Computed values

[PET-OMat-S (machine-learned potential)] HfZrZnN [C2/m], 2 + 2 superlattice: G_VRH = 83.70 GPa, aggregate Young's modulus Y (VRH) = 208.8 GPa, polycrystalline Poisson's ratio ν (Hill average) = 0.247, vL (polycrystal) = 5.156 km/s, transverse sound velocity vt of the polycrystalline aggregate = 2.987 km/s, Debye temperature (elastic) = 396.3 K
[r2SCAN+D3(BJ)] monoclinic LiTlBr2Cl2 [#8], superlattice, 1/1 stacking: G_VRH = 9.54 GPa, aggregate Young's modulus Y (VRH) = 24.38 GPa, highest Gamma-point phonon wavenumber of the calculated cell = 285.1 cm^-1, polycrystalline Poisson's ratio ν (Hill average) = 0.278
[PET-OMat-S (machine-learned potential)] monoclinic Sn3Pb3SeSTe4 [#6], superlattice, 1/1 stacking: G_VRH = 15.41 GPa, aggregate Young's modulus Y (VRH) = 39.76 GPa, highest Gamma-point phonon wavenumber of the calculated cell = 166.9 cm^-1, polycrystalline Poisson's ratio ν (Hill average) = 0.290, vL (polycrystal) = 2.763 km/s, transverse sound velocity vt of the polycrystalline aggregate = 1.503 km/s
[EAM (force field)] TaCoMo [Imma], 1 + 1 superlattice: G_VRH = 60.08 GPa, aggregate Young's modulus Y (VRH) = 161.8 GPa, highest Gamma-point phonon wavenumber of the calculated cell = 365.9 cm^-1, polycrystalline Poisson's ratio ν (Hill average) = 0.347, vL (polycrystal) = 4.609 km/s, transverse sound velocity vt of the polycrystalline aggregate = 2.233 km/s
[PET-OMAD-S (machine-learned potential)] monoclinic intermetallic VIr2 [#12]: G_VRH = 135.4 GPa, aggregate Young's modulus Y (VRH) = 354.5 GPa, highest Gamma-point phonon wavenumber of the calculated cell = 293.7 cm^-1, polycrystalline Poisson's ratio ν (Hill average) = 0.309, vL (polycrystal) = 5.254 km/s, transverse sound velocity vt of the polycrystalline aggregate = 2.761 km/s
[PET-OMat-S (machine-learned potential)] CoNiPdInSb [Pmm2], 1 + 1 superlattice: G_VRH = 45.49 GPa, aggregate Young's modulus Y (VRH) = 121.6 GPa, polycrystalline Poisson's ratio ν (Hill average) = 0.336, vL (polycrystal) = 4.500 km/s, transverse sound velocity vt of the polycrystalline aggregate = 2.236 km/s, Debye temperature (elastic) = 291.6 K
[MACE-MPA-0 (machine-learned potential)] trigonal intermetallic ZrScAl [#156], superlattice, 2/2 stacking: G_VRH = 51.98 GPa, aggregate Young's modulus Y (VRH) = 128.5 GPa, highest Gamma-point phonon wavenumber of the calculated cell = 293.3 cm^-1, polycrystalline Poisson's ratio ν (Hill average) = 0.236, vL (polycrystal) = 5.874 km/s, transverse sound velocity vt of the polycrystalline aggregate = 3.453 km/s
[PET-MAD-S 1.6 (machine-learned potential)] tetragonal BaSr3In4As2P2 [#107], superlattice, 1/1 stacking: G_VRH = 19.80 GPa, aggregate Young's modulus Y (VRH) = 49.93 GPa, elastic stiffness constant C11 = 82.28 GPa, elastic stiffness constant C12 = 13.34 GPa, elastic stiffness constant C13 = 10.16 GPa, elastic stiffness constant C33 = 81.21 GPa